Computed values

Within DFT-r2SCAN, TiInSe₂ (R3m) is found to have an optical reflectivity R at 450 nm of 34 %, an optical reflectivity R at 550 nm of 34 %, an optical reflectivity R at 633 nm of 39 % and an optical reflectivity R at 650 nm of 43 %.
Within DFT-r2SCAN, InAg₂Ba (P6₃/mmc) is found to have an optical reflectivity R at 450 nm of 42 %, an optical reflectivity R at 550 nm of 64 %, an optical reflectivity R at 633 nm of 59 % and an optical reflectivity R at 650 nm of 57 %.
Mg5Pd6Pt (Immm) was studied in DFT-r2SCAN, where its optical reflectivity R at 450 nm equals 57 %, its optical reflectivity R at 550 nm equals 61 %, its optical reflectivity R at 633 nm equals 64 % and its optical reflectivity R at 650 nm equals 64 %.
Within DFT-r2SCAN, Pt₄HfCa₂Si₃ (P4̄m2) is found to have an optical reflectivity R at 450 nm of 43 %, an optical reflectivity R at 550 nm of 41 %, an optical reflectivity R at 633 nm of 45 % and an optical reflectivity R at 650 nm of 44 %.
Within DFT-r2SCAN, RhNiV₂ (I4/mmm) is found to have an optical reflectivity R at 450 nm of 61 %, an optical reflectivity R at 550 nm of 66 %, an optical reflectivity R at 633 nm of 67 % and an optical reflectivity R at 650 nm of 67 %.
Within DFT-r2SCAN, ScZnGe2 (I4/mmm) is found to have an optical reflectivity R at 450 nm of 58 %, an optical reflectivity R at 550 nm of 58 %, an optical reflectivity R at 633 nm of 56 % and an optical reflectivity R at 650 nm of 55 %.
Bi₃Ca₅O₁₂ (P6̄2m) was studied in DFT-r2SCAN, where its optical reflectivity R at 450 nm equals 18 %, its optical reflectivity R at 550 nm equals 13 %, its optical reflectivity R at 633 nm equals 11 % and its optical reflectivity R at 650 nm equals 10 %.
AuPt₃Sr₂Sb₄ (P4̄m2) was studied in DFT-r2SCAN, where its optical reflectivity R at 450 nm equals 41 %, its optical reflectivity R at 550 nm equals 45 %, its optical reflectivity R at 633 nm equals 49 % and its optical reflectivity R at 650 nm equals 51 %.
BiAlS2 (P3m1) was studied in r2SCAN+rVV10, where its optical reflectivity R at 450 nm equals 39 %, its optical reflectivity R at 550 nm equals 40 %, its optical reflectivity R at 633 nm equals 30 % and its optical reflectivity R at 650 nm equals 28 %.
Within DFT-r2SCAN, Y₄GePSe₂ (P2/m) is found to have an optical reflectivity R at 450 nm of 29 %, an optical reflectivity R at 550 nm of 30 %, an optical reflectivity R at 633 nm of 32 % and an optical reflectivity R at 650 nm of 32 %.
Within DFT-r2SCAN, AuSc₂Ge₂ (P4/mbm) is found to have an optical reflectivity R at 450 nm of 50 %, an optical reflectivity R at 550 nm of 48 %, an optical reflectivity R at 633 nm of 52 % and an optical reflectivity R at 650 nm of 51 %.
Al₃Ga₃Zn (P6₃/m) was studied in DFT-r2SCAN, where its optical reflectivity R at 450 nm equals 96 %, its optical reflectivity R at 550 nm equals 96 %, its optical reflectivity R at 633 nm equals 96 % and its optical reflectivity R at 650 nm equals 96 %.